Simulation summary

electron-attachment-induced cleavage of vapor-phase MoO₂ClBr into neutral MoO₂Br and the atomic chlorine anion
functional: PBE0-D3(BJ)//ωB97X-D3(BJ)
remark: not checked against measurements
0 K thermochemical threshold energy: 0.69 eV

the gas-phase dissociative electron attachment e⁻ + W(OMe)2 → W(OMe)⁻ + OCH3
functional: ωB97M-V//ωB97X-D3(BJ)
remark: not checked against measurements; a ground state's spin is unsure
0 K thermochemical threshold energy: 4.42 eV